DFT results

C4H5N3I2 (space group P-1)
functional: r2SCAN+rVV10
shortest C–H bond length: 1.09 Å
distance between nearest nitrogen atoms: 1.31 Å
shortest C–N bond length: 1.35 Å
shortest C–I bond length: 2.06 Å

PtCuNaO4 (space group Imma)
functional: r2SCAN
shortest Cu–O bond length: 2.01 Å
shortest Pt–O bond length: 2.02 Å
shortest Na–O bond length: 2.17 Å

Al2Co4La3 (space group C2/m)
functional: r2SCAN
shortest Co–Al bond length: 2.44 Å
distance between nearest cobalt atoms: 2.45 Å
shortest La–Co bond length: 2.74 Å

Au2CdBr8 (space group C2/c)
functional: r2SCAN+rVV10
shortest Au–Br bond length: 2.43 Å
shortest Cd–Br bond length: 2.76 Å

C16H15NO4 (space group P-1)
functional: r2SCAN+rVV10
shortest H–O bond length: 1.02 Å
shortest C–H bond length: 1.08 Å
shortest C–O bond length: 1.24 Å
shortest C–N bond length: 1.29 Å
distance between nearest carbon atoms: 1.38 Å

TiCr2Na3Te6 (space group C2/m)
functional: r2SCAN+rVV10
shortest Cr–Te bond length: 2.78 Å
shortest Ti–Te bond length: 2.84 Å
shortest Na–Te bond length: 3.14 Å

Ni2Fe (space group I4/mmm)
functional: r2SCAN
distance between nearest nickel atoms: 2.47 Å
shortest Fe–Ni bond length: 2.50 Å

Sr3Pd3Zn8 (space group Immm)
functional: r2SCAN
shortest Pd–Zn bond length: 2.59 Å
shortest Sr–Pd bond length: 3.14 Å
shortest Sr–Zn bond length: 3.14 Å

MgCoNiIn (space group F-43m)
functional: r2SCAN
shortest Co–In bond length: 2.67 Å
shortest Mg–Co bond length: 2.67 Å
shortest Mg–Ni bond length: 2.67 Å

Mn5CrO12 (space group C2/m)
functional: r2SCAN+U+rVV10
shortest Mn–O bond length: 1.90 Å
shortest Cr–O bond length: 1.91 Å

AgCs2HCl6 (space group P4_2/mnm)
functional: r2SCAN+rVV10
shortest H–Cl bond length: 1.58 Å
shortest Ag–Cl bond length: 2.29 Å
shortest Cs–Cl bond length: 3.63 Å

Ni5Th3 (space group P-62m)
functional: r2SCAN
distance between nearest nickel atoms: 2.63 Å
shortest Th–Ni bond length: 2.81 Å